Simulation summary

compound & space group & system & functional & remark & E$_{vac}$ − E$_F$ [eV] & lab value \\
\hline
copper(III) oxide (Cu$_2$O$_3$) & #43 & (1 1 0) facet, t$_{film}$ = 11.2 Å & PBEsol & - & 6.9 & - \\
Nb$_3$Ti$_3$Ge$_2$Si & #189 & (10$\bar{1}$0) facet, t$_{film}$ = 17.7 Å & HSE06 & - & 4.1 & - \\
RhMnTe & #216 & (1 1 0) facet, t$_{film}$ = 8.6 Å & PBEsol & - & 4.4 & - \\
TaTi$_2$Si$_6$ & #21 & (0 0 1) facet, t$_{film}$ = 19.6 Å & HSE06 & - & 3.8 & - \\
Sn$_3$TaS$_6$Se$_2$ & #6 & two-dimensional (2D) nanosheet, 1 monolayer & LDA & doubtful & 5.6 & - \\
La$_2$CaTe$_3$ & - & (10$\bar{1}$0)-oriented film, ~12 Å thick ({211} of the parent cubic lattice), outermost La replaced by Y & r2SCAN & - & 3.6 & - \\
Pb$_2$FeLiO$_6$ & - & (010)-oriented film, ~8 Å thick, indexed on the ordered crystal's axes & r2SCAN & not the ground state & 5.2 & - \\
Zr$_2$Hf$_3$S$_8$Te$_2$ & - & Nb-for-Zr substitution (NbZr) (next to 6 S) in a sheet, 1 of 4 replaced & PBEsol & - & 5.1 & - \\
CuPt$_2$Hf & #139 & (1 0 0) facet, t$_{film}$ = 4.0 Å & r2SCAN+SOC & - & 4.7 & - \\
Ga$_2$InScN$_4$ & #12 & (0 1 0) facet, t$_{film}$ = 4.7 Å & r2SCAN & - & 4.4 & - \\
AlB2-type tantalum diboride & - & (11$\bar{2}$0) facet, t$_{film}$ = 6.2 Å & PBEsol & - & 4.9 & TaB2 (P6/mmm): work function = 4.06 eV (extrapolated to 0 K from linear high-temperature dependence) \\
RuCu & - & (11-20) film, about 8 Å thick, with Ir for the outermost Ru & BEEF-vdW & - & 4.9 & - \\